First-principles data

When the reaction SiCl4* → SiCl3* + Cl* on Si-terminated PtSi(011) (axes b < a < c) precovered with 5.1 Cl per nm² (1.58 nm² of surface per periodic cell) is calculated with r2SCAN+rVV10//rev-vdW-DF2 (remark: the same calculation in rev-vdW-DF2 missed its lab check on clean surfaces' barriers; the barrier may be too high, as the path starts above the reactants' lowest state; the layer rearranges into a higher form than its reference, and a lower one may exist), the activation barrier from the adsorbed reactant is 2.10 eV, the energy of the transition state relative to the gas-phase reactant is 1.81 eV and the energy of the transition state less that on the clean surface, both relative to the gas is 1.69 eV.
When oxygen vacancy near the a-Y2O3/a-SiO2 interface (z = 3.7 Å into a-Y2O3 (z = 0 at interface 1), bonding neighbors: 3 Y) is calculated with HSE (remark: one site in one model; shallow levels aren't counted; a lower structure may be missing), the stable charge with the Fermi level at the VBM of amorphous Y2O3 is 2 e and the stable charge with the Fermi level at the CBM of amorphous Y2O3 is 0.00 e.
We ran RPBE on Zn at the coincidence interface of Rh(111) with Si-terminated 3C-SiC(111) (one solute atom per 0.75 nm², matched at 4:3 surface cells, rotated by 30°, SiC strained by 0.7% and 0.7%) (remark: the same calculation in r2SCAN missed its lab check; an idealized interface, with no sites tried inside the SiC; the conductor would break within itself first; includes a transfer of charge that parted faces wouldn't have) and found that its Rice-Wang change in the work of separation per solute atom (negative if embrittling) (solute on the SiC fracture surface) is -0.42 eV.
We ran ωB97M-V/C-PCM//B3LYP-D4 on the wet-etch step in which H3PO4 in water breaks the Ti-O bond of the TiO2 cluster model Ti(OH)3-OTi(OH)3 (1 M etchant, no further explicit water, pathway beginning with the metal binding the incoming group) (remark: this method missed its lab check; the change with temperature is unreliable; the metal has fewer neighbors than in many solids, so may react far more easily than its film; the metal may hold too few waters; ωB97M-V's barriers on metals are below measured ones; forms with a further bridge, which can be much lower, were left out) and found that its log10 of the Eyring rate per bond in s⁻¹ (80 °C, 1 mol/L of etchant) is 4.7 and its log10 of the Eyring rate per bond in s⁻¹ (160 °C, 1 mol/L of etchant) is 6.0.